Computed values

Ta₈W (No. 139), (310)-oriented surface; DFT (PBEsol); E_vac − EF: 4.12 eV
V₅Te₈ (No. 12), (201̄)-oriented surface; r2SCAN meta-GGA; E_vac − EF: 4.52 eV
TaAl (No. 65), (100)-oriented surface; r2SCAN meta-GGA; E_vac − EF: 4.17 eV
ScRu2 (P63/mmc), (21-30) surface; r²SCAN+rVV10; E_vac − EF: 4.05 eV